Computed values

Crystal; Space group; Case; Functional; Remark; Result
O-covered Mo(110) (0.50 ML, threefold sites, 2×1); -; "surface Mo atom (bonded to O and 10 Mo, and to F of the adsorbate; 1.1 Å below the adsorbate-free surface's top heavy atom; one of 4 alike) beside the adsorbed product of the step WF6 → WF5* + F*, surface concentration Γ = 0.89 nm⁻²"; RPBE ΔSCF on r²SCAN+rVV10 geometries; "its lab check passed, but had no case like this; the product may have lower forms"; "Mo 3d5/2 binding energy (referenced to the Fermi level, calibrated to one measured line) 228.06 eV; molybdenum 3d5/2 core-electron binding energy shift (ΔCEBE) from the same level in the substrate 0.16 eV"
amorphous indium gallium zinc oxide with an atomic ratio of In:Ga:Zn = 1:1:2; -; "Zn atom (neighbours O at 1.83, 1.85 and 1.99 Å; nearest metal Ga at 2.75 Å; 2.39 Å from the defect) at an O vacancy (charge +2; the missing O was bonded to 1 Ga and 2 Zn; nearest metals Zn at 2.4 Å, Zn at 2.5 Å, Ga at 3.0 Å, Zn at 3.6 Å and Zn at 3.6 Å)"; LAK ΔSCF on r²SCAN geometries; "not checked against measurements; a learned potential made the glass; without the cell's charged background, about 0.2 eV higher per unit of positive charge"; XPS chemical shift ΔEb of the Zn 2p level relative to its mean in the defect-free film 0.73 eV
TiN(111) with a full monolayer of O at the next-layer N lattice sites and 1/3 ML H bonded to O; -; reaction O-H* + RuCp2 → O-Ru(C5H5)* + CpH (RuCp2 = bis(cyclopentadienyl)ruthenium), 0.93 nm² supercell; rev-vdW-DF2//r²SCAN+rVV10; "r2SCAN+rVV10 missed its lab check on barriers; the path was followed in a higher electronic state"; "energy barrier with respect to the adsorbed state 2.34 eV; ETS − E(separated reactants) 1.51 eV"
reaction Ta(N(CH3)2)2(NH3)* → Ta(HN(CH3)2)(N(CH3)2)(NH2)* on N-terminated ε-TaN(10-11); -; -; rev-vdW-DF2; this method puts whole depositions too far uphill; surface reaction energy ΔE, each adsorbate in its own cell -0.07 eV
the aqueous cleavage of the Si-O bond of Si(OH)2F-OSiH3 (a cluster model of SiO2) by H2PO4⁻; -; 3 further explicit waters, etchant at 1 mol/L, associative path; LC-ωPBE-D3(BJ)/SMD//B3LYP-D4; "this method missed its lab check; the change with temperature is unreliable"; "per-bond log10 TST rate (rate in s⁻¹) for 1 M etchant at T = 80 °C 4.4; per-bond log10 TST rate (rate in s⁻¹) for 1 M etchant at T = 160 °C 4.1"
amorphous InGaZnO4 (cooled at 3 K/ps); -; "In atom (neighbours O at 2.05, 2.14, 2.29 and 2.41 Å; nearest metal Ga at 3.03 Å; 2.38 Å from the defect) with the most spin in its sphere at an O vacancy holding one H (charge 0; as H on metal; the missing O was bonded to 2 In, 1 Ga and 1 Zn; nearest metals In at 1.6 Å, Ga at 2.3 Å, Zn at 2.3 Å, In at 2.4 Å and Ga at 3.4 Å)"; r²SCAN; "not checked against measurements; a learned potential made the glass; it may ionize in a larger cell; this method's Ga and In couplings were 30 to 70% too small in two measured radicals; the isotropic part lacks core polarization; this form is never the stable one in HSE06"; "isotropic hyperfine parameter a for In-115 7256 MHz; principal value of A(¹¹⁵In) with the smallest magnitude 7154 MHz; ¹¹⁵In hyperfine interaction along the principal axis of second-strongest coupling 7156 MHz; ¹¹⁵In hyperfine interaction along the principal axis of strongest coupling 7457 MHz"
2×1-reconstructed Si(001), otherwise Cl-terminated; -; reaction PH2C(CH3)3(g) → PHC(CH3)3* + H* (dissociative adsorption) at the two atoms of one dimer (bare Si and bare Si), 2.36 nm² surface cell; rev-vdW-DF2//r²SCAN+rVV10; not checked against measurements; "E_ads of the unreacted molecule (negative = bound) -1.91 eV; energy of reaction, from isolated reactants to product -2.15 eV"
bare Ru(0001); -; "MoO2Cl2 adsorbed on a full inhibitor layer of 3-hexyne (bound by hexyne → C6H9* + ½ H2; 3.2 per nm²), 1.57 nm² cell"; r²SCAN+rVV10; -; "nearest-neighbor distance from the molecule's O to inhibitor H 2.49 Å; precursor Mo height above the top non-hydrogen atom of the undisturbed layer 2.2 Å; net Bader charge on the adsorbed molecule -0.38 e"
dissociative (e,2e) reaction of gas-phase WO₂F₂ leading to neutral WOF₂ and the O⁺ ion; -; -; PBE0-D3(BJ)//ωB97X-D3(BJ); not checked against measurements; thermodynamic threshold energy at 0 K 20.88 eV
fluorinated monoclinic ZrO2(-111), with 18.0 F per nm²; -; reaction Zr(NH3)* + 4 F* → Zr vacancy + ZrF4(NH3)(g) at a top Zr atom (originally bonded to already come out onto the surface, 6.4 Å from its site, and has 6 F), in a rebuilt form of the surface, 1.33 nm² cell; rev-vdW-DF2//r²SCAN+rVV10; "not checked against measurements; includes a rearrangement of the surface; the surface has many rebuilt forms, and lower ones may exist; the surface is metastable, as it has a lower form"; etch product desorption energy 2.13 eV
6-layer stack of H-MoTe2 in AbA BcB CaC AbA BcB CaC stacking; -; site order: bottom to top, uppercase = anion; optB86b-vdW; not checked against measurements; "vertical distance between the adjacent surface atomic planes of layers 1 and 2, counted from the bottom 3.446 Å; vertical distance between the adjacent surface atomic planes of layers 2 and 3, counted from the bottom 3.450 Å; vertical distance between the adjacent surface atomic planes of layers 3 and 4, counted from the bottom 3.451 Å; vertical distance between the adjacent surface atomic planes of layers 4 and 5, counted from the bottom 3.450 Å; vertical distance between the adjacent surface atomic planes of layers 5 and 6, counted from the bottom 3.448 Å"
β-Si₃N₄(0001) functionalized with Si-H (6.0 nm⁻²) and NH (6.0 nm⁻²); -; reaction Si-H* + aniline → Si-NHPh* + H2, 10 Pa gas pressure, 1.50 nm² cell; transition-state theory on ωB97M-V//r²SCAN+rVV10; r2SCAN+rVV10 missed its lab check on sticking probabilities; "Arrhenius activation energy for reaction from the adsorbed state (250 °C) 2.37 eV; log10 of the rate constant from the adsorbed state in s⁻¹ at 250 °C -10.7; base-10 logarithm of the reverse rate coefficient in s⁻¹ at 250 °C -14.2; log10 of the reaction probability per surface collision at 250 °C -21.9"
a-TiO₂ (4.1 OH/nm²); -; "reaction O-[C6H11]* + Ru(EtCp)2 → O-Ru(EtCp)* + [C6H11]EtCp (Ru(EtCp)2 = bis(ethylcyclopentadienyl)ruthenium) at a full inhibitor layer of 3-hexyne (bound by hexyne + H* → C6H11*; 2.7 per nm²), 10 Pa gas pressure, 1.46 nm² cell"; transition-state theory on r²SCAN+rVV10; "not checked against measurements; one patch of a glass that a learned potential made; the separated products may be too high; with estimated vibrations"; "Arrhenius activation energy for product desorption into the gas phase at 250 °C 0.92 eV; log10(A_des / s⁻¹) for the gaseous product at 250 °C 16.9; log10 of the desorption rate constant of the gaseous product in s⁻¹ at 250 °C 8.1"
wurtzite Ga₀.₇₅Sc₀.₂₅N with 12.5% Gd on the cation sublattice; -; zero external stress, random alloy modelled by one Ga₃₀Sc₁₂Gd₆N₄₈ SQS; PBEsol; "the same calculation in HSE06 missed its lab check; 4f levels left out"; computed band-gap energy (counting any defect levels) 2.16 eV
2 Pd atoms clustered on an α-cristobalite SiO₂(101) surface having 4.9 single surface hydroxyls (one OH per Si) per nm²; -; lowest in energy among the heaped or upright isomers; r²SCAN+rVV10; -; "shortest Pd-Pd internuclear distance in the cluster 2.45 Å; minimum distance to surface H atoms 2.21 Å; sum of the Bader charges of the cluster atoms 0.07 e; cluster net spin magnetic moment from Hirshfeld analysis 1.7 μ_B; cluster–support adhesion energy, E_adh (gas-phase cluster fixed in the adsorbed geometry as reference, positive for binding) 1.04 eV"
zinc-blende SiGe; F-43m; B on Ge's site next to interstitial O, an ordered alloy, charge -1, atom: O with 1 B at 1.41 Å and 1 Si at 1.59 Å, part of the defect; PBEsol ΔSCF on r²SCAN geometries; "such values missed their lab check; one k-point can split like atoms by about 0.3 eV"; O 1s XPS chemical shift vs. interstitial O (q = 0) 0.25 eV
OH-terminated a-WO₃ (4.1 OH/nm²) as a model for tungsten native oxide; -; reaction O-H* + MoCp2H2 → O-MoH2(C5H5)* + CpH (MoCp2H2 = bis(cyclopentadienyl)dihydridomolybdenum), 10 Pa gas pressure, 1.46 nm² cell; transition-state theory on optB88-vdW//r²SCAN+rVV10; "r2SCAN+rVV10 missed its lab check on sticking probabilities; one patch of a glass that a learned potential made"; "Arrhenius activation energy for reaction from the adsorbed state (250 °C) 0.86 eV; log10 of the rate constant from the adsorbed state in s⁻¹ at 250 °C 4.1; base-10 logarithm of the reverse rate coefficient in s⁻¹ at 250 °C 10.7; log10 of the reaction probability per surface collision at 250 °C -2.9"
Pca2_1 HfO₂ (001) slab in vacuum (6 cation layers); -; polar along c, 1×2 in-plane supercell, 2 ion pairs adsorbed (OH⁻ on the positive side, H⁺ on the negative side), 1 substitutional magnesium on hafnium sites and 1 oxygen vacancy per 52 Å² supercell, dopants in the cation plane nearest the negative polar surface; one-shot HSE06 on r²SCAN+rVV10 orbitals and geometries; "the same calculation in r2SCAN+rVV10 missed its lab check; the doped film is only metastable with the dopants in the middle"; segregation energy from the film's middle (negative if favorable) -0.991 eV per Mg
amorphous indium gallium zinc oxide with an atomic ratio of In:Ga:Zn = 1:1:4; -; "Zn atom (bonded to 4 O; 3.47 Å from the defect) at an O vacancy (charge +2; the missing O was bonded to 1 In, 1 Ga and 1 Zn; nearest metals In at 2.2 Å, Zn at 2.3 Å, Ga at 2.8 Å, Zn at 3.1 Å and Zn at 3.4 Å)"; r²SCAN; "not checked against measurements; a learned potential made the glass; without the cell's charged background, about 0.2 eV higher per unit of positive charge; with the core hole its sign may differ"; "initial-state contribution to the Zn 1s binding energy shift from the average over Zn atoms in the defect-free film 0.23 eV; Zn 1s binding energy shift without final-state effects, relative to the same atom in the absence of the defect 0.10 eV"
(32-52)-twin boundary in A3-structured Hf; -; -; RPBE; "not checked against measurements; a lower structure may exist; the work of separation may be too high; may not be converged; may depend on the cell's size; the boundary is a wide layer"; work of separation 2.82 J/m²
amorphous In-Ga oxide (In:Ga = 1:1); -; "O atom (bonded to 2 In and 2 Ga; to 1 In and 2 Ga without the defect; 2.96 Å from the defect) at an O vacancy (charge 0; the missing O was bonded to 3 In; nearest metals In at 1.7 Å, In at 1.9 Å, In at 2.6 Å, Ga at 3.4 Å and Ga at 3.5 Å)"; r²SCAN; "not checked against measurements; a learned potential made the glass; with the core hole its sign may differ"; "initial-state contribution to the O 1s binding energy shift from the average over O atoms in the defect-free film 0.30 eV; O 1s binding energy shift without final-state effects, relative to the same atom in the absence of the defect 0.29 eV"
single gas-phase pair of neutral P and Sb atoms; -; lowest-energy state found, with respect to the isolated atoms; scalar-relativistic r²SCAN; not checked against measurements; "pair interaction energy at an interatomic distance of 0.25 Å 8124.8 eV; pair interaction energy at an interatomic distance of 0.3 Å 5422.9 eV; pair interaction energy at an interatomic distance of 0.35 Å 3745.2 eV; pair interaction energy at an interatomic distance of 0.45 Å 1904.8 eV; pair interaction energy at an interatomic distance of 0.5 Å 1416.3 eV; pair interaction energy at an interatomic distance of 0.6 Å 839.2 eV"
Ga-substituted m-phase ZrO₂ (P21/c) with a Ga cation fraction of 6.25% and a compensating O-vacancy fraction of 1.56%; -; coherent with the (001) plane of the polar phase at +1% biaxial strain, in its own most stable orientation, one SQS supercell (Zr₃₀Ga₂O₆₃); r²SCAN+rVV10; -; "effective coordination number around Ga 5.1; average bond length lav of Ga 1.973 Å; effective coordination number around Zr 6.6; average bond length lav of Zr 2.128 Å; effective coordination number around O 3.3; average bond length lav of O 2.120 Å"
Ti(CH₃)₂* + H* → Ti(CH₃)* + CH₄* on the Si-terminated TiSi(210) surface (b < c < a); -; -; rev-vdW-DF2; this method puts whole depositions too far uphill; surface reaction energy ΔE, each adsorbate in its own cell 0.39 eV